DFT results

1. the gas-phase dissociation SnMe3(CH2SiMe3)⁺ → SnMe2(CH2SiMe3) + CH3⁺: ωB97M-V//ωB97X-D3(BJ) (remark: not checked against measurements) energy change on dissociation at 0 K 4.44 eV
2. the gas-phase reaction GaBr3(NH3) → GaBr3 + NH3: ωB97M-V//PBE0-D3(BJ) (remark: this method missed its lab check) bond dissociation energy at 298 K (as an enthalpy) 118.6 kJ mol⁻¹, Gibbs free energy change of the reaction at 298 K and 1 bar 79 kJ mol⁻¹, Gibbs free energy change of the reaction at 500 K and 1 bar 50 kJ mol⁻¹, Gibbs free energy change of the reaction at 700 K and 1 bar 22 kJ mol⁻¹
3. GaMg2Li (Fm-3m), r2SCAN-optimized geometry: HSE06 resistivity–mean free path product, constant-λ approximation 24.6 ×10⁻¹⁶ Ω m²
4. amorphous InGaZnO4 (a-InGaZnO4), Ga atom (neighbours O at 1.81, 1.83 and 1.83 Å; nearest metal Zn at 2.54 Å; 2.81 Å from the defect) with the most spin in its sphere at an O vacancy holding one H (charge 0; as H on metal; the missing O was bonded to 1 Ga and 2 Zn; nearest metals Zn at 1.9 Å, Ga at 1.9 Å, Zn at 2.2 Å, Ga at 2.8 Å and Zn at 2.9 Å): r²SCAN (remark: a learned potential made the glass; the structure isn't a minimum in HSE06; this form is never the stable one in HSE06) site-projected s spin magnetisation (PAW sphere) 0.047 electrons, p-projected spin density integrated over the atomic PAW sphere 0.091 electrons, local d spin magnetization in the PAW sphere 0.020 electrons
5. GaN(0001) with 75% of the surface Ga atoms terminated by OH and 25% by H2O, after adsorption of 1.9 HCl/nm², 1.05 nm² supercell: r2SCAN+rVV10 (remark: a rebuilt layer, which a real surface needn't reach; the polar slab has an unscreened field; the starting surface has a lower form) E_HOMO of the slab's top half (vs. vacuum level) -7.15 eV, LUMO level of the upper half of the slab relative to vacuum -3.58 eV
6. non-resonant production of the Cd⁺/F⁻ ion pair by electron impact on gaseous CdF: r2SCAN-D4//ωB97X-D3(BJ) (remark: not checked against measurements) thermochemical threshold E_th(0 K) 8.30 eV
7. gas-phase dissociative electron attachment e⁻ + MoO(Me-amd)2 → MoO(Me-amd)⁻ + Me-amd, Me-amd: N,N'-dimethylacetamidinato: B2GP-PLYP-D3(BJ)//ωB97X-D3(BJ) (remark: not checked against measurements; a ground state's spin is unsure; spin-contaminated) thermochemical threshold E_th(0 K) 4.77 eV
8. Ti(N(CH3)2)3Cp adsorbed on Si/Ti-terminated C54-TiSi2(131) (axes a < b < c): optB88-vdW//rev-vdW-DF2 (remark: the same calculation in rev-vdW-DF2 missed its lab check on binding energies; some starts fell apart, so it may be short-lived) Gibbs free energy change on adsorption (harmonic) at 200 °C and 10 Pa -0.59 eV, Gibbs free energy change on adsorption (harmonic) at 300 °C and 10 Pa -0.26 eV, Gibbs free energy change on adsorption (harmonic) at 400 °C and 10 Pa 0.05 eV
9. alpha-Al2O3, S_O center, μ_tot(q = +1) = 1 μB, μ_tot(q = 0) = 0 μB: DD-r2SCAN + one-dimensional multiphonon theory with HSE06 coupling (remark: one charge is never the lowest (negative U); such values missed their lab check badly, and real capture can be far faster) direct multiphonon-emission cross section for valence-band hole capture at room temperature, q = 0 9.1e-19 cm²
10. Zn_4 cluster on monolayer WSe2, lowest-energy isomer identified, without surface reaction: HSE06+D3(BJ)//r2SCAN+rVV10 (remark: the same calculation in r2SCAN+rVV10 missed its lab check) energy per atom to break the cluster up completely into isolated adatoms on the surface 0.05 eV, binding energy per atom relative to free atoms (positive = bound) 0.48 eV, binding energy relative to separate adsorbed clusters of 2 and 2 atoms (positive if bound) 0.42 eV
11. the second intermediate in the aqueous cleavage of the Si-N bond of Si(NH2)2F-N(SiH3)2 (a cluster model of silicon nitride) by H3PO4, 3 further explicit waters, etchant at 1 mol/L, associative path; at this point: adduct: ωB97M-V/SMD//B3LYP-D4 Wiberg bond order (WBO) of the silicon–nitrogen bond to the leaving group 0.72, IAO charge on the central Si atom 1.85 e, IAO charge on the leaving N -1.34 e, Si-O WBO (newly formed bond) 0.69
12. SF6 adsorbed on W(110)-(2×1)-O with 0.5 ML O in threefold hollows, molecular adsorbate, areal density 0.88 nm⁻²: rev-vdW-DF2 (remark: not checked against measurements; at best metastable, as a reacted form is lower in r2SCAN+rVV10) adsorption energy E_ads (negative = exothermic) -0.22 eV
13. dissociative ionization of gas-phase SiH2FI by electron impact to give SiHFI⁺ + H + 2e⁻: PBE0-D3(BJ)//ωB97X-D3(BJ) (remark: not checked against measurements) thermochemical threshold E_th(0 K) 11.49 eV
14. atomic C adsorbed on Rh(111): rev-vdW-DF2 (remark: this method missed its lab check) E_f (vs. CH4(g), H2(g)) 1.39 eV
15. gaseous methylgallium (GaMe), C atom (bonded to 3 H and Ga), isolated molecular species: RPBE ΔSCF on r2SCAN+rVV10 geometries (remark: its lab check passed, but lacked some of these elements) vacuum-referenced C 1s core-level binding energy calibrated against one experimental peak 289.26 eV, C 1s chemical shift referenced to the carbon atom bonded to 4 H in the free CH4 molecule -1.58 eV
16. the gas-phase silylation InCp + SiH4 → In(SiH3) + CpH: r2SCAN-D4//ωB97X-D3(BJ) (remark: not checked against measurements) enthalpic barrier at 298 K from infinitely separated reactants along the singlet reaction path 177.1 kJ mol⁻¹
17. Si(100)-(2×1) with 0.5 ML NH2 and 0.5 ML H (one of each on every dimer, NH2 all on one side of the row), band of the Si-N stretch of NH2 bonded to Si (mixed with the motion of the slab's own bonds; 3 modes per cell) at the reacting site before the step N-H* + MoO2Cl2 → N-MoO2Cl* + HCl, 1.2 nm² surface cell: rev-vdW-DF2 intensity-weighted mean harmonic frequency 784 1/cm
18. the aqueous cleavage of the Sn-O bond of Sn(OH)3-OSi(OH)3 (a cluster model of a silicate of Sn) by HF with H3O⁺, 3 further explicit waters, etchant at 1 mol/L, its parts already together, a path on which the metal first binds the new group: ωB97M-V/C-PCM//B3LYP-D4 (remark: this method missed its lab check; the metal has fewer neighbors than in many solids, so may react far more easily than its film; the metal may hold too few waters; ωB97M-V's barriers on metals are below measured ones; forms with a further bridge, which can be much lower, were left out) overall free-energy barrier ΔG‡ (25 °C, largest climb from the reactants or any earlier minimum) 90.2 kJ mol⁻¹, log10 of the pseudo-first-order Eyring rate constant per bond in s⁻¹ at 25 °C and 1 mol/L preassociated etchant -3.0
19. bare Cu(111) substrate, ordered monolayer of the phosphonic acid C8H19O3P (R-PO(OH)2 → RPO3H* + ½ H2, R = octyl): r2SCAN+rVV10 on rev-vdW-DF2 geometries (remark: not checked against measurements; a small difference, which magnifies errors) reaction energy per additional molecule as coverage goes from 3.64 to 4.55 nm⁻² (negative if favourable) -2.0 eV, reaction energy per additional molecule as coverage goes from 4.55 to 5.21 nm⁻² (negative if favourable) -2.2 eV
20. hydroxylated α-cristobalite SiO2(101) (single silanols, 4.9 OH/nm²), Hf atom (in Cl3HfMgO; bonded to O and 3 Cl) of the adsorbed product of the step Mg-O-H* + HfCl4 → Mg-O-HfCl3* + HCl (earlier: MgCp2 binds at O-H and loses Cp as CpH, then H2O replaces the grafted group's Cp with OH, releasing CpH), surface concentration Γ = 0.61 nm⁻²: PBEsol ΔSCF on r2SCAN+rVV10 geometries (remark: its lab check passed, but had no case like this; its calibration, in a metal, may not carry over; the product may have lower forms; less sure for a transition metal in a compound) E_B(Hf 4f7/2) (adsorbate-free surface E_vac = 0, calibrated to one experimental line) 22.23 eV
21. missing O atom near the interface of amorphous SiO2 with amorphous InGaZnO4, atomistic model 2, 1.8 Å into the amorphous SiO2 from interface 1, total charge 0, reaction: Si-Si + H2O → Si-OH + H-Si: HSE06 (remark: one path at one site in one model; the bonds that change differ from those named; may include a change elsewhere in the stack; not checked against measurements) energy of the reaction-path starting point relative to the neutral site and H2O at infinite separation -0.28 eV, ΔE_FS vs. neutral site + H2O(g) -2.46 eV
22. the gas-phase dissociative ionization e⁻ + Se(SiMe3) → Se⁺ + SiMe3 + 2 e⁻: CCSD(T)//ωB97X-D3(BJ) (remark: not checked against measurements) thermochemical threshold E_th(0 K) 12.98 eV
23. ferroelectric orthorhombic HfO2, Ti_i center, under the most favourable growth conditions for the dopant, Δμ_Ti = -0.22 eV relative to the elemental phase: r2SCAN with HSE06 band edges (remark: a lower state may be missing; not checked against measurements) formation energy (charge +3, Fermi level at VBM) -7.10 eV, formation energy (charge +2, Fermi level at VBM) -3.82 eV, formation energy (charge +1, Fermi level at VBM) 0.40 eV, formation energy (charge 0, Fermi level at VBM) 4.82 eV, formation energy (charge -1, Fermi level at VBM) 10.34 eV, formation energy (charge -2, Fermi level at VBM) 15.59 eV
24. HF-mediated Si–O bond scission in aqueous Si(OH)3-OTi(OH)3 (a molecular model of titanium silicate), 3 added explicit waters, c(etchant) = 1 mol/L, along the associative path: ωB97M-V/C-PCM//B3LYP-D4 (remark: this method missed its lab check; the change with temperature is unreliable; the metal has fewer neighbors than in many solids, so may react far more easily than its film; the metal may hold too few waters; forms with a further bridge, which can be much lower, were left out) base-10 logarithm of the per-bond Eyring rate in s⁻¹ at 80 °C and an etchant concentration of 1 mol L⁻¹ 3.1
25. the gas-phase dissociation GeCl3(NHtBu)⁺ → GeCl3⁺ + NHtBu: ωB97M-V//ωB97X-D3(BJ) (remark: not checked against measurements; the ion is at best metastable) energy change on dissociation at 0 K 3.08 eV
26. GeH(GeH3) → Ge(GeH3) + H (gas phase): CCSD(T)//ωB97X-D3(BJ) (remark: not checked against measurements) bond dissociation energy at 0 K 2.90 eV
27. Ir (Fm-3m), free-standing 4.04 nm thick (100) film, 21 atomic layers: r²SCAN (remark: this method missed its lab check on elements' work functions) Φ 5.65 eV
28. reactant complex of the gas-phase reaction HfCpCl3 + Si(OH)(OSiH3)3 → Hf(OSi(OSiH3)3)CpCl2 + HCl, singlet; second reactant: a molecular model of a lone silanol; surface modeled: silica: ωB97X-D3(BJ) Hf–Cl distance (bond broken in the reaction) 2.44 angstrom, Mayer bond order of the Hf–Cl bond broken in the reaction 0.90, H–O distance (bond broken in the reaction) 0.97 angstrom, Mayer bond order of the H–O bond broken in the reaction 0.86, d(Hf–O) for the bond formed by the reaction 2.30 angstrom, Hf-O Mayer bond order (bond formed by the reaction) 0.37
29. Te-doped orthorhombic Pbcn HfO2 with 12.5% of cation sites doped, no applied stress, one SQS realization with cell contents Hf28Te4O64: HSE06 on r2SCAN+rVV10 geometries (remark: not checked against measurements) computed energy band gap (counting any defect levels) 4.76 eV
30. anatase TiO2 (I41/amd), v_Ti center, charge -3, spin 1/2, about C2v symmetry, nucleus: O with 2 Ti at 1.98 Å, with the most spin: r2SCAN on HSE06 geometries (remark: this charge is never the stable one; in a test radical the isotropic part was over 25% off the all-electron value) ¹⁷O isotropic hyperfine coupling constant -95.3 MHz, anisotropic ¹⁷O hyperfine coupling constant b (A∥ = a + 2b) -123 MHz
31. non-crystalline In–Ga–Zn oxide with [In]:[Ga]:[Zn] = 2:1:1, Zn atom (bonded to 4 O; 3.15 Å from the defect) at an O vacancy holding two H (charge 0; as two H on metals; the missing O was bonded to 4 In; nearest metals In at 1.9 Å, In at 2.4 Å, In at 2.6 Å, In at 3.5 Å and In at 3.6 Å): r²SCAN (remark: such values missed their lab check; a learned potential made the glass; includes a lasting rearrangement of the glass) ⁶⁷Zn quadrupole coupling constant (C_Q) 23.1 MHz, η (EFG) 0.43
32. R-type MoS2 homobilayer with AbA BcB stacking, biaxial strain ε = -2%, site order: bottom to top, uppercase = anion: LDA (remark: not checked against measurements) spacing of the atomic planes bounding the van der Waals gap 2.931 angstrom, electrostatic potential offset between vacuum plateaus (top minus bottom) -74.2 mV, interlayer shear frequency ω_S in the rigid-layer model 25.1 1/cm, ω_LBM (rigid layers) 36.5 1/cm, VB splitting at K (top two bands) 81 meV, interlayer electrostatic potential difference (top minus bottom, averaged over each layer's atoms) -70.6 mV